ZnSnO₃ with an amorphous structure, reaction Sn-O + H2O → Sn-OH + H-O of one molecule with one Sn-O bond, at one 2.13 Å bond picked as typical, with the attacked Sn bonded to 6 O, and the leaving O to 1 Zn and 2 Sn at angles of 102° and 134° to the bond by r2SCAN on r2SCAN+rVV10 geometries (remark: the same calculation in r2SCAN+rVV10 missed its lab check on reaction energies; a learned potential made the glass; other bonds change too; the search is unsure in glasses with a metal; the molecule falls apart with no barrier; the attacked bond doesn't fully break) -> energy of reaction from the separated gas molecule and glass, negative when energetically favored 1.41 eV
amorphous Ta₂O₅ with 4.7 OH groups per square nanometer, reaction O-H* + O-Hf(NEtMe)3* → (O)2Hf(NEtMe)2* + HNEtMe (later ligand exchange; following O-H* + Hf(NEtMe)4 → O-Hf(NEtMe)3* + HNEtMe; the grafted Hf is bonded to one O and one OH of the surface), 1.27 nm² cell by RPBE//r2SCAN+rVV10 (remark: not checked against measurements; may be largely strain; one patch of a glass that a learned potential made) -> overall reaction energy, products separated -1.50 eV, pre-desorption reaction energy (to adsorbed products) -1.12 eV, energy of desorption of the gaseous product -0.38 eV